{"compound": "bare TiN(100)", "system": "reaction Mo(NtBu)2(NMe2)2 → Mo(NtBu)2(NMe2)* + NMe2* (Mo(NtBu)2(NMe2)2 = bis(tert-butylimido)bis(dimethylamido)molybdenum) at a full inhibitor layer of 3-hexyne (bound by hexyne → C6H9* + ½ H2; 2.8 per nm²), 1.78 nm² cell", "method": "r²SCAN+rVV10", "remark": "an unconfirmed saddle; its electronic state is in doubt; the inhibitors move aside, over an unknown barrier", "Bader net atomic charge of the reacting Ti at the saddle point [e]": 1.98, "Bader net atomic charge of the reacting Mo at the saddle point [e]": 1.96, "Bader net atomic charge of the reacting N at the saddle point [e]": -1.15}